* hexagonal SrAu$_{5}$ (space group P6/mmm): DFT-r2SCAN bulk modulus 104 GPa
* orthorhombic La$_{2}$SnAs (space group Cmcm): r2SCAN+rVV10 bulk modulus 65 GPa
* orthorhombic Ti$_{2}$ZnN (space group Cmcm): DFT-r2SCAN bulk modulus 165 GPa
* tetragonal ErUN$_{2}$ (space group P4/mmm): DFT-r2SCAN bulk modulus 177 GPa
* Sn13O10F6 (space group C2/c): DFT-r2SCAN bulk modulus 15 GPa
* tetragonal MgNiO$_{2}$ (space group P4/mmm): r2SCAN+U bulk modulus 189 GPa
* In7V8WO28 (space group C2): r2SCAN+U bulk modulus 134 GPa
* Ca3RuO6 (space group P21/c): DFT-r2SCAN bulk modulus 130 GPa
* monoclinic Ta$_{18}$AgGe$_{11}$ (space group C2): DFT-r2SCAN bulk modulus 206 GPa
* monoclinic Sr$_{15}$Cu$_{8}$CdO$_{24}$ (space group C2): r2SCAN+U bulk modulus 109 GPa
* Dy4Sb3Se (space group Cmmm): DFT-r2SCAN bulk modulus 69 GPa
* tetragonal Fe$_{4}$Ni$_{5}$ (space group I4/mmm): DFT-r2SCAN bulk modulus 198 GPa
* hexagonal IrB$_{3}$ (space group P6$_{3}$/mmc): DFT-r2SCAN bulk modulus 298 GPa
* monoclinic CuGa$_{2}$(SeO$_{3}$)$_{4}$ (space group P2$_{1}$/c): r2SCAN+U+rVV10 bulk modulus 31 GPa
* hexagonal Cd$_{2}$Ti$_{3}$O$_{8}$ (space group P6$_{3}$mc): DFT-r2SCAN bulk modulus 148 GPa
* β-nickel oxalate: r2SCAN+rVV10 bulk modulus 79 GPa
* orthorhombic Si$_{2}$BP (space group Pca2$_{1}$): DFT-r2SCAN bulk modulus 122 GPa
* monoclinic Mn$_{8}$Ni$_{9}$Al$_{18}$Sb (space group C2/m): DFT-r2SCAN bulk modulus 116 GPa
* orthorhombic Sr$_{4}$Zn$_{3}$Ge (space group Pmm2): DFT-r2SCAN bulk modulus 29 GPa
* RbNaPdSb2 (space group Cmcm): r2SCAN+rVV10 bulk modulus 31 GPa
* tetragonal LaY$_{7}$Pd$_{40}$Sn$_{8}$ (space group I4/mmm): DFT-r2SCAN bulk modulus 134 GPa
* Y2Sc2Ga2O (space group I4/mmm): DFT-r2SCAN bulk modulus 88 GPa
* Zr3Ge2 (space group P4/mbm): DFT-r2SCAN bulk modulus 131 GPa
* orthorhombic Sr$_{7}$Mg$_{16}$TiO$_{24}$ (space group Fmm2): DFT-r2SCAN bulk modulus 115 GPa